1. methylated amorphous SiO2 (a model of SiOCH), with 2.8 Si-CH3 and 1.4 OH per nm², carrying the product of O-H* + Ru(tmm)(CO)3 → O-Ru(CO)3(tmm·H)*, reaction Ru(CO)3(tmm·H)* + H2 → Ru(CO)2(tmm·H)(H2)* + CO, 1.45 nm² cell: r²SCAN+rVV10 (remark: not checked against measurements; one patch of a glass that a learned potential made; the precursor's own reaction is doubtful; the slab may have a lower form) energy change of reaction from isolated reactants to adsorbed products 0.97 eV, energy of the separated products relative to the separated reactants 1.14 eV, ΔE$_{des}$ (gaseous product) 0.17 eV
2. bare Ru(0001) surface, reaction [C2H5O]* + Ru(tmm)(CO)3 → [C2H5O]Ru(tmm)(CO)2* + CO (Ru(tmm)(CO)3 = tricarbonyl(trimethylenemethane)ruthenium) at a full inhibitor layer of ethanol (bound by EtOH → C2H5O* + ½ H2; 5.7 per nm²), less one molecule per cell,, 1.57 nm² cell: rev-vdW-DF2//r²SCAN+rVV10 (remark: not checked against measurements) energy change of reaction from isolated reactants to adsorbed products -0.66 eV, energy of the separated products relative to the separated reactants -0.28 eV
3. surface reaction MoF* + H* = Mo* + HF* on the (110) facet of Mo: optB88-vdW//rev-vdW-DF2 (remark: this method puts whole depositions too far uphill) energy change of the surface reaction, each species adsorbed on its own 1.87 eV